Q: What does PBEsol give for Cu$_{2}$ZnZrSSe$_{3}$ (space group P1)?
A: The directional harmonic mean hole mass ⟨1/m$_{h}$*⟩⁻¹ is 0.574 m0.

Q: What does r²SCAN give for LiIn$_{3}$P$_{2}$Te$_{2}$ (space group P$\bar{4}$m2)?
A: The directional harmonic mean hole mass ⟨1/m$_{h}$*⟩⁻¹ is 0.306 m0.

Task: estimate the rVV10 result for C26H26S2 (space group P-1).
Answer: directional harmonic mean hole mass ⟨1/m$_{h}$*⟩⁻¹ 1.935 m0

Task: estimate the r²SCAN result for Be2Ge2P3Sb (space group C2).
Answer: directional harmonic mean hole mass ⟨1/m$_{h}$*⟩⁻¹ 0.207 m0, modulus of rigidity (Hill average) 61.34 GPa, modulus of elasticity (Hill average) 146.8 GPa, Voigt-Reuss-Hill Poisson ratio ν$_{VRH}$ 0.197 and longitudinal wave velocity of the polycrystalline aggregate 6.311 km s⁻¹